Simulation summary

| Crystal | Symmetry | Case | Theory | Remark | Result |
|---|---|---|---|---|---|
| baddeleyite-type HfO₂ | - | F-Ti pair (F_O–Ti_Hf), charge 0, spin 1/2, on the O site with 3 Hf at a mean 2.08 Å, about C1 symmetry, nucleus: Ti with 6 O at 2.00 to 2.32 Å and 1 F at 2.21 Å, part of the defect and with the most spin | HSE06 hybrid DFT | - | Voronoi spin population of the atom 0.912 electrons; PAW-sphere s spin population of the atom 0.005 electrons; atomic p spin population ρ_p (PAW sphere) 0.006 electrons; d-projected spin magnetization within the atom's PAW sphere 0.880 electrons |
| ordered Hf₀.₅Zr₀.₅O₂ | Pc | C-N pair (C_O–N_O), polar orthorhombic phase, Hf and Zr in alternate (001) planes, charge 0, spin 1/2, on the O site with 2 Hf and 2 Zr at a mean 2.19 Å and the O site with 2 Hf and 2 Zr at a mean 2.19 Å, about C1 symmetry, nucleus: N with 1 C at 1.43 Å, 2 Zr at 2.15 to 2.17 Å and 2 Hf at 2.41 to 2.56 Å, part of the defect, 1.43 Å from the atom with the most spin | r²SCAN on HSE06 geometries | - | Voronoi spin population of the atom 0.154 electrons |
| 4H-SiC | P6₃mc | complex formed by vanadium on the Si site and interstitial F, 4H polytype, charge +1, spin 1/2, on the quasi-cubic site of Si, about C1 symmetry, nucleus: V with 1 F at 1.85 Å, 4 C at 1.91 to 2.14 Å and 3 Si at 2.52 to 2.57 Å, part of the defect and with the most spin | r²SCAN on HSE06 geometries | - | Voronoi spin population of the atom 0.903 electrons |
| corundum (Al₂O₃) | - | interstitial Ru (Ruᵢ), charge 0, spin 1, about S6 symmetry, nucleus: Ru with 2 Al at 2.20 Å and 6 O at 2.22 Å, part of the defect and with the most spin | DD-PBE0 on HSE06 geometries | the ground state is unsure | Voronoi spin population of the atom 1.623 electrons |
| Si | - | Te-O pair (Te_Si–Oᵢ), charge +1, spin 1/2, about Cs symmetry, nucleus: Si with 4 Si at 2.35 to 2.36 Å, 5.75 Å from the atom with the most spin, mean of 2 alike, the higher in isotropic coupling's size of 2 such | PBEsol on HSE06 geometries | probably depends on the cell's size | Voronoi spin population of the atom 0.006 electrons |